DFT results

DFT (PBEsol) predicts that Pd2Au3In3 [P-62m] has a density of states within about 0.2 eV of the Fermi level of 0.209 states/eV per atom.

r2SCAN meta-GGA predicts that VRh [Cmmm] ((001)-plane biaxial strain: -3%) has a density of states within about 0.2 eV of the Fermi level of 0.560 states/eV per atom, a mean Fermi velocity of 2.998 10⁵ m/s, an energy relative to the unstrained cell of 38.80 meV/atom and a mean in-plane stress, positive in tension of -15.32 GPa.

Experimentally, unstrained Fe3Al (D03, Fm-3m) has an ordered moment of 1.46 μB (for Fe, 298 K, A site, neutron diffraction). Experimentally, unstrained Fe3Al (Fe3Al-type ordered, Fm-3m) has a magnetic anisotropy constant of -0.019 MJ/m³ (80 K, K1, annealed, ordered). DFT (PBEsol) gives D03-ordered Fe3Al (uniaxial ε_[110] = +1.5%, ε_⊥ = 0) a density of states within about 0.2 eV of the Fermi level of 0.889 states/eV per atom, a mean Fermi velocity of 2.424 10⁵ m/s, a spin polarisation near the Fermi level of -42.52 %, a largest spin moment on one atom of 2.332 μB, a magnetocrystalline anisotropy (positive for an easy axis) of 0.016 meV/atom and a magnetocrystalline anisotropy per volume (positive for an easy axis) of 0.227 MJ/m³.

DFT-LDA gives Pt3TeS3Se2 [P3m1] a density of states within about 0.2 eV of the Fermi level of 0.236 states/eV per atom.

DFT (PBEsol) predicts that Rh4NiCu5 [P3m1] ((0001)-plane biaxial strain: -0.5%) (remark: doubtful) has a density of states within about 0.2 eV of the Fermi level of 1.016 states/eV per atom.

HSE06 hybrid DFT gives rock salt HgTe [Fm-3m] (external pressure of 3 GPa) a density of states within about 0.2 eV of the Fermi level of 0.447 states/eV per atom and a mean Fermi velocity of 9.655 10⁵ m/s.

r²SCAN+SOC gives Mg3Pd4Ga2 [P-3m1] a density of states within about 0.2 eV of the Fermi level of 0.342 states/eV per atom.

WC predicts that Ni4Au3 [I4/mmm] has a density of states within about 0.2 eV of the Fermi level of 1.226 states/eV per atom, a spin polarisation near the Fermi level of -67.37 % and a largest spin moment on one atom of 0.525 μB.

HSE06 hybrid DFT predicts that β-WB [Cmcm] (+0.8% uniaxial strain along [010]) has a density of states within about 0.2 eV of the Fermi level of 0.321 states/eV per atom, a mean Fermi velocity of 8.008 10⁵ m/s, an energy relative to the unstrained cell of 0.848 meV/atom and a uniaxial stress, positive in tension of 3.297 GPa.

HISS predicts that TiRhPtCu [Pmmm] (at 3 GPa) has a density of states within about 0.2 eV of the Fermi level of 0.135 states/eV per atom.

LAK predicts that CoNi5 [P2/m] has a density of states within about 0.2 eV of the Fermi level of 0.724 states/eV per atom, a spin polarisation near the Fermi level of -66.53 % and a largest spin moment on one atom of 1.943 μB.

HSE06 hybrid DFT predicts that Y3Ir [Cmcm] (external pressure of 8 GPa) has a density of states within about 0.2 eV of the Fermi level of 0.634 states/eV per atom.